## a single Na adatom on bare TaC(100)
r2SCAN+rVV10 results
shortest distance to an C atom at the most stable adsorption site: 2.46 Å
vertical distance above the outermost atom of the clean surface, at the minimum-energy site: 2.49 Å
Bader partial charge at the energetically preferred site: 0.75 e
absolute Hirshfeld spin moment of the adatom at its most stable site: 0.00 μB

## a single Mg adatom on bare TiC(100)
r2SCAN+rVV10 results
shortest distance to an C atom at the most stable adsorption site: 2.14 Å
vertical distance above the outermost atom of the clean surface, at the minimum-energy site: 2.23 Å
Bader partial charge at the energetically preferred site: 0.84 e
absolute Hirshfeld spin moment of the adatom at its most stable site: 0.71 μB